DFT results

Crystal; Case; Functional; Remark; net magnetic moment of the defect with charge +6 [μ_B]
m-HfO2; nitrogen–nitrogen defect pair (N_{O}–N_{O}); hybrid DFT (HSE06); N_O–N_O(+6) may not be converged; 0